DFT results

freestanding (1̄11)-oriented monoclinic HfO₂ (P21/c) thin film with a thickness of 6 cation layers, bare, doped with 1 Zr for Hf per 44 Å² cell, dopants in the outermost cation layer by r²SCAN+rVV10 (remark: not checked against measurements) -> mean effective coordination number of Zr 5.2, mean bond length of Zr 2.101 Å, mean Bader charge of Zr 2.64 e, mean change in the bond vectors far from the dopants 0.00 Å